bare Co(0001), reaction Ru(tmm)(CO)3 → C7H5O3Ru* + H* (by C-H scission; Ru(tmm)(CO)3 = tricarbonyl(trimethylenemethane)ruthenium) at a full inhibitor layer of acetylacetone (enol) (bound by Hacac → C5H7O2* + ½ H2; 2.7 per nm²), 1.47 nm² cell, gas at 10 Pa by transition-state theory on r2SCAN+rVV10 (remark: not checked against measurements; an unconfirmed saddle; the inhibitors move aside, over an unknown barrier; the top may be a constrained point on the way into the layer; with estimated vibrations) => Arrhenius E_a of the reaction from the adsorbed state at 250 °C 1.85 eV, log10 of the pre-exponential factor for the reaction from the adsorbed state in s⁻¹ at 250 °C 12.2, base-10 logarithm of the unimolecular rate constant from the adsorbed state in s⁻¹ at 250 °C -5.6, log10 of the backward rate constant (s⁻¹) at 250 °C 10.1, log10 of the probability of reaction per gas-surface collision at 250 °C -19.0
bare Cu(111), reaction Ru(EtCp)2 → C14H17Ru* + H* (by C-H scission; Ru(EtCp)2 = bis(ethylcyclopentadienyl)ruthenium) at a full inhibitor layer of pivalic acid (bound by tBuCOOH → C5H9O2* + ½ H2; 3.4 per nm²), 1.48 nm² cell, gas at 10 Pa by transition-state theory on rev-vdW-DF2//r2SCAN+rVV10 (remark: not checked against measurements; an unconfirmed saddle; the inhibitors move aside, over an unknown barrier; with estimated vibrations) => Arrhenius E_a of the reaction from the adsorbed state at 250 °C 2.20 eV, base-10 logarithm of the unimolecular rate constant from the adsorbed state in s⁻¹ at 250 °C -7.4, log10 of the backward rate constant (s⁻¹) at 250 °C 11.9, log10 of the probability of reaction per gas-surface collision at 250 °C -22.0
amorphous SiO2 film surface with an areal OH density of 4.1/nm², reaction O-H* + Ru(tmm)(CO)3 → O-Ru(CO)3(tmm·H)* (Ru(tmm)(CO)3 = tricarbonyl(trimethylenemethane)ruthenium) at a full inhibitor layer of tris(dimethylamino)(methyl)silane (bound by SiMe(NMe2)3 + H* → SiC5H15N2* + C2H7N; 1.4 per nm²), 1.45 nm² cell, gas at 10 Pa by transition-state theory on optB88-vdW//r2SCAN+rVV10 (remark: not checked against measurements; from a constrained structure, not a true saddle; one patch of a glass that a learned potential made; the slab has a lower form; with estimated vibrations) => Arrhenius E_a of the reaction from the adsorbed state at 250 °C 1.32 eV, base-10 logarithm of the unimolecular rate constant from the adsorbed state in s⁻¹ at 250 °C -0.8, log10 of the backward rate constant (s⁻¹) at 250 °C 3.7, log10 of the gross forward rate per site in s⁻¹ at 250 °C, not corrected for the reverse reaction -7.1
bare (100) face of TiN, reaction Et2S → C2H5S* + C2H5* (Et2S = diethyl sulfide), 1.16 nm² cell, gas at 10 Pa by transition-state theory on optB88-vdW//r2SCAN+rVV10 (remark: r2SCAN+rVV10 missed its lab check on sticking probabilities) => Arrhenius E_a of the reaction from the adsorbed state at 250 °C 1.03 eV, base-10 logarithm of the unimolecular rate constant from the adsorbed state in s⁻¹ at 250 °C 4.3, log10 of the backward rate constant (s⁻¹) at 250 °C -0.7, log10 of the gross forward rate per site in s⁻¹ at 250 °C, not corrected for the reverse reaction 1.2
a-Si3N4 with an areal density of 4.3 per nm² for NH2 and 4.3 per nm² for NH, reaction [C2H3O2]* + Ru(tmm)(CO)3 → [C2H3O2]Ru(tmm)(CO)2* + CO (Ru(tmm)(CO)3 = tricarbonyl(trimethylenemethane)ruthenium) at a full inhibitor layer of acetic acid (bound by AcOH + NH2* → C2H3O2* + NH3; 4.3 per nm²), 1.16 nm² cell, gas at 10 Pa by transition-state theory on optB88-vdW//r2SCAN+rVV10 (remark: not checked against measurements; an unconfirmed saddle; its edge-sharing tetrahedra may be unusually reactive; one patch of a glass that a learned potential made; the slab has a lower form; with estimated vibrations) => Arrhenius E_a of the reaction from the adsorbed state at 250 °C 1.85 eV, base-10 logarithm of the unimolecular rate constant from the adsorbed state in s⁻¹ at 250 °C -4.4, log10 of the backward rate constant (s⁻¹) at 250 °C 8.4, log10 of the probability of reaction per gas-surface collision at 250 °C -15.1
clean Mo(110) surface, reaction MoCl5 → MoCl4* + Cl* at a full inhibitor layer of butanal (bound by butanal → C4H7O* + ½ H2; 5.9 per nm²), less one molecule per cell,, 1.54 nm² cell, gas at 10 Pa by transition-state theory on r2SCAN+rVV10 (remark: not checked against measurements; each molecule is taken to wait as the bound ion; from a constrained structure, not a true saddle; the adsorbed precursor is ionized, so this holds only at about one per cell; the inhibitors move aside, over an unknown barrier; the top may be a constrained point on the way into the layer; with estimated vibrations) => Arrhenius E_a of the reaction from the adsorbed state at 400 °C 0.87 eV, log10 of the pre-exponential factor for the reaction from the adsorbed state in s⁻¹ at 400 °C 12.4, base-10 logarithm of the unimolecular rate constant from the adsorbed state in s⁻¹ at 400 °C 5.8, log10 of the gross forward rate per site in s⁻¹ at 400 °C, not corrected for the reverse reaction 4.1
amorphous Al2O3 with 7.2 OH per nm², reaction [C2F3O2]* + Mo(CO)6 → [C2F3O2]Mo(CO)5* + CO at a full inhibitor layer of CF3COOH (bound by CF3COOH + OH* → C2O2F3* + H2O; 3.6 per nm²), 1.11 nm² cell, gas at 10 Pa by transition-state theory on rev-vdW-DF2//r2SCAN+rVV10 (remark: not checked against measurements; an unconfirmed saddle; one patch of a glass that a learned potential made; the slab has a lower form; with estimated vibrations) => Arrhenius E_a of the reaction from the adsorbed state at 250 °C 1.64 eV, base-10 logarithm of the unimolecular rate constant from the adsorbed state in s⁻¹ at 250 °C -3.0, log10 of the backward rate constant (s⁻¹) at 250 °C 8.7, log10 of the probability of reaction per gas-surface collision at 250 °C -16.1
hydroxylated rutile SnO2(110), with 4.7 terminal OH and 4.7 bridging OH per nm², reaction OH* + BuSH → SBu* + H2O (BuSH = butanethiol), 1.29 nm² cell, gas at 10 Pa by transition-state theory on rev-vdW-DF2//r2SCAN+rVV10 (remark: this method missed its lab check on sticking probabilities; sensitive to the slab's thickness) => Arrhenius E_a of the reaction from the adsorbed state at 250 °C 1.12 eV, base-10 logarithm of the unimolecular rate constant from the adsorbed state in s⁻¹ at 250 °C 0.6, log10 of the backward rate constant (s⁻¹) at 250 °C 0.5, log10 of the probability of reaction per gas-surface collision at 250 °C -11.8
OH-covered Cu2O(100) (5.6 bridging OH per nm²), a model for native Cu oxide, reaction Ru(tmm)(CO)3 → Ru(tmm)(CO)2* + CO (Ru(tmm)(CO)3 = tricarbonyl(trimethylenemethane)ruthenium) at a full inhibitor layer of butylphosphonic acid (bound by BuPO3H2 + OH* → PC4H10O3* + H2O; 5.6 per nm²), less one molecule per cell,, 1.43 nm² cell, gas at 10 Pa by transition-state theory on optB88-vdW//r2SCAN+rVV10 (remark: not checked against measurements; a structure isn't fully relaxed; a surface atom is drawn up, over an unknown barrier; from a constrained structure, not a true saddle; the reference layer relaxed to a lower form; with estimated vibrations) => Arrhenius E_a of the reaction from the adsorbed state at 250 °C 4.02 eV, base-10 logarithm of the unimolecular rate constant from the adsorbed state in s⁻¹ at 250 °C -26.3, log10 of the probability of reaction per gas-surface collision at 250 °C -37.0
amorphous MoO3 with 4.1 OH per nm² (a model of molybdenum's native oxide), reaction O-H* + HfCpCl3 → O-Hf(C5H5)Cl2* + HCl (HfCpCl3 = trichloro(cyclopentadienyl)hafnium), 1.46 nm² cell, gas at 10 Pa by transition-state theory on rev-vdW-DF2//r2SCAN+rVV10 (remark: this method missed its lab check on sticking probabilities; one patch of a glass that a learned potential made) => Arrhenius E_a of the reaction from the adsorbed state at 250 °C 0.47 eV, base-10 logarithm of the unimolecular rate constant from the adsorbed state in s⁻¹ at 250 °C 7.9, log10 of the backward rate constant (s⁻¹) at 250 °C 12.0, log10 of the probability of reaction per gas-surface collision at 250 °C -3.0
amorphous HfO2 film surface with an areal OH density of 6.7/nm², reaction [C5H13O2Si]* + Hf(NEtMe)4 → NEtMe* + [C5H13O2Si]Hf(NEtMe)3* (Hf(NEtMe)4 = tetrakis(ethylmethylamido)hafnium) at a full inhibitor layer of trimethoxy(propyl)silane (bound by Si(nPr)(OMe)3 + H* → SiC5H13O2* + CH4O; 2.5 per nm²), 1.19 nm² cell, gas at 10 Pa by transition-state theory on HSE06-D3(BJ)//r2SCAN+rVV10 (remark: not checked against measurements; from a constrained structure, not a true saddle; one patch of a glass that a learned potential made; with estimated vibrations) => Arrhenius E_a of the reaction from the adsorbed state at 250 °C 2.78 eV, base-10 logarithm of the unimolecular rate constant from the adsorbed state in s⁻¹ at 250 °C -17.4, log10 of the probability of reaction per gas-surface collision at 250 °C -31.3
wurtzite CoO(0001) with 5.7 bridging OH per nm² (a model of cobalt's native oxide), reaction O-H* + Ru(tmm)(CO)3 → O-Ru(CO)3(tmm·H)* (Ru(tmm)(CO)3 = tricarbonyl(trimethylenemethane)ruthenium) at a full inhibitor layer of acetic acid (bound by AcOH + OH* → C2H3O2* + H2O; 5.7 per nm²), less one molecule per cell,, 1.40 nm² cell, gas at 10 Pa by transition-state theory on rev-vdW-DF2//r2SCAN+rVV10 (remark: not checked against measurements; a higher saddle may lie on the way; an unconfirmed saddle; this method nearly closes the oxide's gap; with estimated vibrations) => Arrhenius E_a of the reaction from the adsorbed state at 250 °C 1.52 eV, base-10 logarithm of the unimolecular rate constant from the adsorbed state in s⁻¹ at 250 °C -2.2, log10 of the probability of reaction per gas-surface collision at 250 °C -15.3
clean W(110) surface, reaction Hf(NEtMe)4 → C12H31HfN4* + H* (by C-H scission; Hf(NEtMe)4 = tetrakis(ethylmethylamido)hafnium) at a full inhibitor layer of trimethoxy(propyl)silane (bound by Si(nPr)(OMe)3 → SiC5H13O2* + CH2O* + ½ H2; 2.0 per nm²), less one molecule per cell,, 1.48 nm² cell, gas at 10 Pa by transition-state theory on optB88-vdW//r2SCAN+rVV10 (remark: not checked against measurements; an unconfirmed saddle; the reference layer relaxed to a lower form; with estimated vibrations) => Arrhenius E_a of the reaction from the adsorbed state at 250 °C 0.50 eV, base-10 logarithm of the unimolecular rate constant from the adsorbed state in s⁻¹ at 250 °C 4.6, log10 of the backward rate constant (s⁻¹) at 250 °C 6.1, log10 of the probability of reaction per gas-surface collision at 250 °C -1.7
bare Pt(111), reaction [C6H7N]* + Ru(tmm)(CO)3 → [C6H7N]Ru(tmm)(CO)2* + CO (Ru(tmm)(CO)3 = tricarbonyl(trimethylenemethane)ruthenium) at a full inhibitor layer of aniline (bound by aniline → aniline*; 1.8 per nm²), 1.67 nm² cell, gas at 10 Pa by transition-state theory on rev-vdW-DF2//r2SCAN+rVV10 (remark: not checked against measurements; a spectator ligand has slipped on or left its metal; an unconfirmed saddle; with estimated vibrations) => Arrhenius E_a of the reaction from the adsorbed state at 250 °C 0.57 eV, base-10 logarithm of the unimolecular rate constant from the adsorbed state in s⁻¹ at 250 °C 7.7, log10 of the backward rate constant (s⁻¹) at 250 °C -1.4, log10 of the gross forward rate per site in s⁻¹ at 250 °C, not corrected for the reverse reaction -1.3
clean Ru(0001) surface, reaction Hf(NMe2)4 → C8H23HfN4* + H* (by C-H scission; Hf(NMe2)4 = tetrakis(dimethylamido)hafnium) at a full inhibitor layer of methanethiol (bound by MeSH → CH3S* + ½ H2; 6.3 per nm²), 1.57 nm² cell, gas at 10 Pa by transition-state theory on optB88-vdW//r2SCAN+rVV10 (remark: not checked against measurements; with estimated vibrations) => Arrhenius E_a of the reaction from the adsorbed state at 250 °C 1.90 eV, base-10 logarithm of the unimolecular rate constant from the adsorbed state in s⁻¹ at 250 °C -9.7, log10 of the backward rate constant (s⁻¹) at 250 °C 6.2, log10 of the probability of reaction per gas-surface collision at 250 °C -21.7
clean germanium (100) surface with p(2×2) ordering of buckled dimers, reaction B2H6 → B2H5* + H*, 1.28 nm² cell, gas at 10 Pa by transition-state theory on rev-vdW-DF2//r2SCAN+rVV10 (remark: this method missed its lab check on sticking probabilities; a lower path may exist; other bonds change too) => Arrhenius E_a of the reaction from the adsorbed state at 250 °C 0.56 eV, base-10 logarithm of the unimolecular rate constant from the adsorbed state in s⁻¹ at 250 °C 6.9, log10 of the backward rate constant (s⁻¹) at 250 °C 1.7, log10 of the gross forward rate per site in s⁻¹ at 250 °C, not corrected for the reverse reaction -1.0
amorphous Ta2O5 with 4.7 OH per nm², reaction O-H* + Ru(EtCp)2 → O-Ru(EtCp)* + EtCpH (Ru(EtCp)2 = bis(ethylcyclopentadienyl)ruthenium) at a full inhibitor layer of ethanol (bound by EtOH + OH* → C2H5O* + H2O; 4.7 per nm²), less one molecule per cell,, 1.27 nm² cell, gas at 10 Pa by transition-state theory on optB88-vdW//r2SCAN+rVV10 (remark: not checked against measurements; from a constrained structure, not a true saddle; one patch of a glass that a learned potential made; the slab has a lower form; with estimated vibrations) => Arrhenius E_a of the reaction from the adsorbed state at 250 °C 1.63 eV, base-10 logarithm of the unimolecular rate constant from the adsorbed state in s⁻¹ at 250 °C -3.6, log10 of the backward rate constant (s⁻¹) at 250 °C 9.9, log10 of the probability of reaction per gas-surface collision at 250 °C -12.7
clean TiSi2(001) with the C54 structure, reaction HfCl4 → HfCl3* + Cl* at a full inhibitor layer of pyridine (bound by pyridine → C5H4N* + H*; 3.8 per nm²), less one molecule per cell,, 1.57 nm² cell, gas at 10 Pa by transition-state theory on rev-vdW-DF2//r2SCAN+rVV10 (remark: not checked against measurements; a higher saddle may lie on the way; the slab has a lower form; with estimated vibrations) => Arrhenius E_a of the reaction from the adsorbed state at 250 °C 0.56 eV, base-10 logarithm of the unimolecular rate constant from the adsorbed state in s⁻¹ at 250 °C 7.7, log10 of the backward rate constant (s⁻¹) at 250 °C 12.4, log10 of the gross forward rate per site in s⁻¹ at 250 °C, not corrected for the reverse reaction 1.2